| Compound | Space group | Case | Theory | Remark | Result | experiment |
|---|---|---|---|---|---|---|
| Sc$_2$GeTe | #166 | Sb$_\text{Te}$ center, sublattice concentration 1/7 | AM05 | - | density of states within about 0.4 eV of the Fermi level 0.307 states/eV per atom | - |
| MnFeAs | F-43m | - | r2SCAN+rVV10 | doubtful | density of states within about 0.4 eV of the Fermi level 0.712 states/eV per atom; spin polarisation near the Fermi level 89.29 %; largest spin moment on one atom 3.475 μB | MnFeAs (P4/nmm): ordered moment = 3.6 μB (for Mn, neutron diffraction) |
| Y$_2$RhSi$_3$ | #194 | Zr$_\text{Y}$ center (next to 12 Si), sublattice concentration 1/8 | vdW-DF3-opt2 | - | density of states within about 0.4 eV of the Fermi level 0.316 states/eV per atom | - |
| W | Pm-3n | Ag substituting for W (14-fold site), 6.25% Ag | LAK | - | density of states within about 0.4 eV of the Fermi level 0.445 states/eV per atom | - |
| Zr$_4$CN$_3$ | #2 | Cl$_\text{C}$ center, sublattice concentration 1/4 | HISS | - | density of states within about 0.4 eV of the Fermi level 0.253 states/eV per atom | - |
| Zr$_4$GaC$_2$ | #63 | Zr$_\text{Ga}^{×}$ center, supercell of 42 atoms | r2SCAN+SOC | - | density of states within about 0.4 eV of the Fermi level 0.464 states/eV per atom | - |
| BaPtGe$_3$ | #107 | Cu$_\text{Pt}$ center, sublattice concentration 1/5 | PBEsol | - | density of states within about 0.4 eV of the Fermi level 0.327 states/eV per atom | - |
| In$_7$As$_5$Sb$_2$ | #71 | V$_\text{Sb}^{×}$ center, supercell of 28 atoms | LDA | - | density of states within about 0.4 eV of the Fermi level 0.457 states/eV per atom | - |